Calculated properties

Within DFT-PBE, SnGeSeTe [R3m] is found to have a conduction-band effective mass of 0.36 m_0.

Within DFT-PBE, Sc on the Hf site in tetragonal perovskite strontium hafnium oxide (substitution level 1/8) is found to have a cell parameter a of 5.795 Å, a c of 8.341 Å, a doped-site bond distance d_avg, averaged over the 6 nearest neighbours of 2.110 Å and an atomic volume change ΔΩ/Ω0 of 0.140 %.

Cd₂In₃AlO₈ [No. 166] was studied in MACE-MPA-0 (machine-learned potential), where its bulk modulus B equals 133 GPa.

Ti2Mo2CN [I-4m2] was studied in RPBE, where its near-Fermi-level density of states (DOS, window half-width ≈ 0.2 eV) equals 0.822 states/eV per atom.

ordered Mg₀.₂Cd₀.₈Se [No. 119] was studied in MACE-MPA-0 (machine-learned potential), where its polycrystalline shear modulus in the Voigt-Reuss-Hill approximation equals 13.56 GPa, its Young's modulus E in the Hill approximation equals 36.55 GPa, its second-order elastic constant C11 equals 62.88 GPa, its second-order elastic constant C12 equals 22.28 GPa, its second-order elastic constant C13 equals 35.05 GPa and its second-order elastic constant C33 equals 49.49 GPa.

GeSi3 [R3m] (under +1.5% of biaxial strain in the (0001) plane ({111} on the underlying cubic axes)) was studied in DFT-PBE, where its cell parameter a equals 3.978 Å and its c equals 19.03 Å.

Within PET-OMAD-S (machine-learned potential), a free-standing 2D crystal of Ga₄Te₂SeS is found to have a heat of formation of -0.43 eV atom⁻¹.

ZnSiO₃ (zinc metasilicate) [No. 12] was studied in DFT-PBE, where its bulk modulus B equals 109 GPa. When ZnSiO3 (high-pressure P21/c clinopyroxene) is measured, the bulk modulus is 68 GPa (high-pressure phase, K0 referred to zero pressure).

Within DFT-PBEsol, the (11-20) surface of Al2CO [R3m] (4.8 Å film) is found to have a ⟨dNN⟩ of 1.853 Å, a slab thickness d between the centres of the outermost atoms of 3.550 Å and a shortest interatomic distance of 1.800 Å.

Within DFT-PBEsol, Pb₄SnS₂Te₃ [No. 166] is found to have a heat of formation of -0.40 eV atom⁻¹.

Within DFT-PBE, the (100) surface of PbSiGe2 [Pmn21] (8.4 Å film) is found to have a ⟨dNN⟩ of 2.512 Å, a slab thickness d between the centres of the outermost atoms of 7.372 Å and a shortest interatomic distance of 2.396 Å.

MgZn2O3 [P3m1] was studied in rigid-ion Morse (force field), where its volume per atom equals 11.8 Å³/atom.

Within HSE06@PBE, a wurtzite zinc monoselenide(10-10) slab [No. 186] (14.0 Å slab) is found to have a calculated minimum vertical band gap of 2.602 eV. When bulk ZnSe (wurtzite, P63mc) is measured, the band gap is 2.8 eV (0 K, direct).

Within DFT-HSE06, a sheet of Ge4H (with Br for the outermost H) is found to have a calculated minimum vertical band gap of 0.679 eV.

a rock-salt hafnium(III) nitride(001) slab (9.0 Å slab) was studied in DFT-PBE (remark: doubtful: it includes the strain energy of another functional's geometry), where its surface energy equals 1.54 J/m^2.

Within DFT-r2SCAN, AgFeGa₄Se₈ [No. 5] is found to have a near-Fermi-level density of states (DOS, window half-width ≈ 0.4 eV) of 0.286 states/eV per atom, a spin polarization near the Fermi level of -21.36 % and a max. atomic spin moment ms of 3.576 μ_B.

Within DFT-PBEsol, Mn on the Ni site in NiZnAl₄ [No. 97] (substitution level 1/4) is found to have a near-Fermi-level density of states (DOS, window half-width ≈ 0.4 eV) of 0.433 states/eV per atom, a spin polarization near the Fermi level of -5.89 %, a total spin moment per cell of 0.751 μ_B and a max. atomic spin moment ms of 0.736 μ_B.

Ta₃Ge₅Si [No. 5] was studied in rev-vdW-DF2, where its near-Fermi-level density of states (DOS, window half-width ≈ 0.4 eV) equals 0.313 states/eV per atom.

Within PET-OMat-S (machine-learned potential), TiMoS4 [Pm] (remark: doubtful: it includes the strain energy of another functional's geometry) is found to have a heat of formation of -0.93 eV atom⁻¹.

A neutral Si vacancy (site 2 of 6) in ordered Sn₀.₄Si₀.₆ [No. 160] (in the silicon-rich limit, using a cell of 30 atoms) was studied in DFT-PBEsol, where its formation enthalpy equals 1.68 eV.

Within PET-OMAD-S (machine-learned potential), HfTiMo₂C₄ [No. 12] is found to have a volume per atom of 10.6 Å³/atom.

Within rigid-ion Morse (force field), SnSiGeO₆ [No. 1] is found to have a volume per atom of 16.3 Å³/atom.

a Cd₂ZnS₂Se(100) slab [No. 119] (6.1 Å slab) was studied in PBE0@PBE, where its calculated energy band gap equals 3.23 eV.

YSc2In2N5 [Imm2] was studied in DFT (LDA) (remark: doubtful), where its conduction-band effective mass equals 0.86 m_0.